PET-OMat-S (machine-learned potential) run on NbTaAsP (Imm2) finished: lowest optical phonon at the zone centre (negative if imaginary) = 134.2 cm⁻¹
PET-MAD-S 1.6 (machine-learned potential) run on WMoSi4 (tungsten molybdenum silicide) (Cmme) finished: lowest optical phonon at the zone centre (negative if imaginary) = 132.6 cm⁻¹
PET-OMAD-S (machine-learned potential) run on HfZrN2 (C2/m) finished: lowest optical phonon at the zone centre (negative if imaginary) = 125.1 cm⁻¹
DFT (PBE) run on Co-Cu-Al compound CoCuAl2 (P4/mmm) finished: lowest optical phonon at the zone centre (negative if imaginary) = 147.6 cm⁻¹
DFT (PBE) run on ZrTiGe2 (zirconium titanium germanide) (Amm2) finished: lowest optical phonon at the zone centre (negative if imaginary) = 50.56 cm⁻¹
DFT (PBE) run on Pt2CuAl6 (P-3m1) finished: lowest optical phonon at the zone centre (negative if imaginary) = 67.17 cm⁻¹
DFT (PBEsol) run on RuNiGe2 (ruthenium nickel germanide) (P4/mmm) finished: lowest optical phonon at the zone centre (negative if imaginary) = 105.2 cm⁻¹
PBE+D3(BJ) run on HfTiAs2Br2 (Pm) finished: lowest optical phonon at the zone centre (negative if imaginary) = 80.89 cm⁻¹
DFT (PBE) run on SnGeSTe (Cm) finished: lowest optical phonon at the zone centre (negative if imaginary) = 63.47 cm⁻¹
MACE-MPA-0 (machine-learned potential) run on Sc-Ta-Fe compound ScTaFe (Fmmm) finished: lowest optical phonon at the zone centre (negative if imaginary) = 82.86 cm⁻¹
DFT (PBE) run on LaNO4 (I41/amd) finished: lowest optical phonon at the zone centre (negative if imaginary) = 94.19 cm⁻¹, mean electronic relative permittivity = 3.810, long-wavelength refractive index (mean over directions) = 1.952, birefringence (extraordinary less ordinary index) = 0.202
PET-OMat-S (machine-learned potential) run on Li4CaMgSi2 (lithium calcium magnesium silicide) (R3m) finished: lowest optical phonon at the zone centre (negative if imaginary) = 109.4 cm⁻¹